DFT results

crystal, space group, system, method, result
PtO, "P42/mmc, tetragonal", -, DFT-r2SCAN, bulk modulus 211 GPa
delafossite YCuO2, "R-3m, rhombohedral", uniaxial strain ∥ [11-20]: -2%, DFT (LDA), calculated lowest direct bandgap 2.728 eV
TiNi2, Fd-3m, -, EAM (force field), bulk modulus 144 GPa
Mg4S2SeTe, Cm, -, DFT-r2SCAN, VRH shear modulus G 41.95 GPa; Young's modulus (Voigt–Reuss–Hill average) 102.5 GPa; isotropic Poisson ratio (VRH) 0.222; longitudinal acoustic velocity (polycrystalline average) 5.617 km s⁻¹; polycrystalline shear wave velocity 3.359 km s⁻¹